DFT results

Task: estimate the r2SCAN+U result for AcBiCr2O6 (space group R3).
Answer: calculated VBM–CBM gap 2.70 eV

Q: What does r2SCAN + SOC give for Li2Ba2TeO6 (space group R-3m)?
A: The VB spin splitting is 0.00 meV, the spin-splitting parameter α of the valence band is 0.00 eV Å, the conduction-band spin splitting is 0.00 meV and the spin-splitting parameter α of the conduction band is 0.00 eV Å.

Task: estimate the r²SCAN result for Cr2NRu2 (space group R-3m, no. 166).
Answer: per-atom electron population of the occupied Cr(3d) states 4.8, Cr 3d-band center vs. E_F (occupied states) -2.67 eV, per-atom electron population of the occupied Ru(4d) states 7.2, Ru 4d-band center vs. E_F (occupied states) -2.91 eV, per-atom electron population of the occupied N(2p) states 4.1 and N 2p-band center vs. E_F (occupied states) -6.05 eV

Q: What does r²SCAN give for ScSe3Y (space group Cmcm, no. 63)?
A: The electron effective mass along [100] is 0.40 mₑ, the electron effective mass along the c axis is 0.79 mₑ and the electron effective mass m_e* along the b direction is 0.90 mₑ.

Q: What does r²SCAN give for Ti2Cd (space group I4/mmm) (remark: metallic, and in good metals electrons carry most of the heat)?
A: The K/μ is 2.64, the v_l is 4.85 km s⁻¹, the shear sound velocity is 2.43 km s⁻¹, the mean sound speed is 2.73 km s⁻¹, the Debye temp. is 309 K and the theoretical minimum κ_L is 0.78 W/m-K.

Q: What does r²SCAN give for Au5GaY6 (space group Immm, no. 71)?
A: The calculated band gap including spin-orbit coupling is 0.00 eV.

Task: estimate the r²SCAN result for Mn2Sb3 (space group R-3c, no. 167).
Answer: average volume of manganese atoms by Bader partitioning 13.5 Å3 and average volume of antimony atoms by Bader partitioning 30.0 Å3

Q: What does r2SCAN+U shifted to the HSE06 gap give for O7Si2V2 (space group P-1, no. 2)?
A: The threshold energy for direct absorption of 1 per micrometer is 3.35 eV, the calculated onset energy in excess of the band gap E_g is 0.10 eV, the threshold energy for direct absorption of 10 per micrometer is 5.40 eV, the 589 nm absorption coefficient due to k-conserving transitions is 0.00 per μm and the theoretical maximum power conversion efficiency of a 0.5 μm thick solar cell from direct absorption is 2.0 %.

Q: What does r²SCAN give for the 193Ir Mössbauer spectrum of IrPt4U (space group F-43m, no. 216)?
A: The isomeric shift of iridium referred to Ir metal is -0.76 mm/s and the ΔE_Q(Ir) is 0.00 mm/s.

Task: estimate the r²SCAN result for Na6AuF12 (space group P-1).
Answer: atomic volume 13.6 Å3/atom

Q: What does r²SCAN give for Ag11Sr3 (space group Immm, no. 71)?
A: The smallest silver–silver separation d_min is 2.77 Å and the shortest Sr–Ag distance is 3.24 Å.

Q: What does r²SCAN give for Ag2AlBaGa (space group Imm2, no. 44)?
A: The per-atom electron population of the occupied Ga(4p) states is 2.7, the Ga 4p-band center vs. E_F (occupied states) is -2.28 eV, the per-atom electron population of the occupied Al(3p) states is 2.5 and the Al 3p-band center vs. E_F (occupied states) is -2.44 eV.

Task: estimate the r2SCAN+rVV10 result for Ba2GeSb2 (space group C2/m, no. 12).
Answer: reflectivity for light of wavelength 450 nm 42 %, reflectivity for light of wavelength 550 nm 43 %, reflectivity for light of wavelength 633 nm 43 % and reflectivity for light of wavelength 650 nm 44 %

Task: estimate the r2SCAN+rVV10 result for LiH2SI (space group Pmma).
Answer: per-atom electron population of the occupied H(1s) states 0.6, VBM-referenced center of mass of the occupied H 1s partial DOS -5.50 eV, per-atom electron population of the occupied S(3p) states 4.5, per-atom electron population of the occupied I(5p) states 5.7 and VBM-referenced center of mass of the occupied I 5p partial DOS -0.85 eV

Q: What does r2SCAN+U shifted to the HSE06 gap give for Ag2MgMn2O6 (space group R-3, no. 148)?
A: The calculated onset energy in excess of the band gap E_g is 0.08 eV, the threshold energy for direct absorption of 10 per micrometer is 3.03 eV, the 589 nm absorption coefficient due to k-conserving transitions is 0.00 per μm and the theoretical maximum power conversion efficiency of a 0.5 μm thick solar cell from direct absorption is 9.3 %.

Q: What does r²SCAN give for RbLaMo2O8 (space group P4/nnc)?
A: The mean net atomic charge of Rb from Bader analysis is 0.89 e, the mean net atomic charge of La from Bader analysis is 2.31 e, the mean net atomic charge of Mo from Bader analysis is 2.72 e and the mean net atomic charge of O from Bader analysis is -1.08 e.

Q: What does r²SCAN give for Cu15Ni4Pt (space group P4/mmm, no. 123)?
A: The Fermi-level density of states is 0.52 per eV per atom.

Task: estimate the r²SCAN result for LaMnPdSi2 (space group I-4m2, no. 119).
Answer: formation energy -0.82 eV/atom

Q: What does r²SCAN give for Ca4N5Np (space group I4/m, no. 87)?
A: The in-plane (ab) hole effective mass is 4.7 mₑ and the hole effective mass along [001] is 1.4 mₑ.

Task: estimate the r2SCAN+rVV10 result for the 121Sb Mössbauer spectrum of Ba4BiOSb (space group I4mm, no. 107).
Answer: Sb Mössbauer shift δ (w.r.t. InSb) 1.29 mm/s, quadrupole coupling eQV_zz at the Sb site 1.11 mm/s, V_zz(Sb) -2.53 ×10²¹ V/m² and asymmetry parameter η of the Sb EFG tensor 0.00

Task: estimate the r²SCAN result for As5PY6 (space group C2/m, no. 12).
Answer: unscreened plasma energy of the conduction electrons 1.75 eV, lowest plasmon energy 10.85 eV, solar absorptance at zero transmittance 63 %, luminous transmittance T_lum for a 10 nm thin film 40 %, spectral extent of optical hyperbolicity 0.00 eV and mean ε2 over 800–2500 nm (interband only, no Drude term) 5.8

Q: What does HSE give for BaF6Pd2 (space group I4/mmm, no. 139)?
A: The calculated smallest direct gap is 2.61 eV.

Q: What does r2SCAN + SOC give for Co4RhZr (space group F-43m, no. 216)?
A: The m_orb(Zr) for M ∥ a is -0.014 μB, the m_orb(Co) for M ∥ a is 0.070 μB and the m_orb(Rh) for M ∥ a is 0.050 μB.

Task: estimate the HSE result for Cm2SeS (space group R-3m, no. 166).
Answer: calculated VBM–CBM gap 0.00 eV

Q: What does r²SCAN give for C4Mn17Si2 (space group P2_1/m, no. 11)?
A: The Fermi-level density of states is 0.50 per eV per atom.

Task: estimate the r²SCAN result for CuGaTiZr (space group F-43m, no. 216).
Answer: net magnetization 0.00 Bohr magnetons per atom

Task: estimate the r²SCAN result for Lu2Mo4O15 (space group P21/c).
Answer: K/μ 1.61, v_l 4.32 km s⁻¹, shear sound velocity 2.52 km s⁻¹, mean sound speed 2.79 km s⁻¹, Debye temp. 334 K and theoretical minimum κ_L 0.84 W/m-K

Q: What does r²SCAN give for Ni4SbZn (space group C2/m, no. 12)?
A: The bulk modulus K is 176 GPa.

Task: estimate the r²SCAN result for C3N6Y2 (space group R-3c, no. 167).
Answer: V_zz(Y) -0.58 ×10²¹ V/m², asymmetry parameter η of the Y EFG tensor 0.00, V_zz(C) -4.21 ×10²¹ V/m², asymmetry parameter η of the C EFG tensor 0.13, V_zz(N) 1.52 ×10²¹ V/m² and asymmetry parameter η of the N EFG tensor 0.47

Q: What does r2SCAN+U give for BaCu2O10SrY4 (space group Pmc2_1, no. 26)?
A: The per-atom electron population of the occupied Ba(5p) states is 5.9, the VBM-referenced center of mass of the occupied Ba 5p partial DOS is -10.97 eV, the per-atom electron population of the occupied Y(4d) states is 1.3, the VBM-referenced center of mass of the occupied Y 4d partial DOS is -2.68 eV, the per-atom electron population of the occupied Cu(3d) states is 9.2 and the VBM-referenced center of mass of the occupied Cu 3d partial DOS is -3.51 eV.

Q: What does r²SCAN give for AuIr3La2Sb4 (space group P-4m2, no. 115)?
A: The partial DOS of La 5d states at E_F per eV and La atom is 0.50, the partial DOS of La 4f states at E_F per eV and La atom is 0.11, the partial DOS of Ir 5d states at E_F per eV and Ir atom is 0.43, the partial DOS of Au 5d states at E_F per eV and Au atom is 0.095, the partial DOS of Sb 5s states at E_F per eV and Sb atom is 0.044 and the partial DOS of Sb 5p states at E_F per eV and Sb atom is 0.24.

Q: What does r²SCAN give for HgSr (space group Pm-3m, no. 221)?
A: The mean ε2 over 800–2500 nm (interband only, no Drude term) is 27.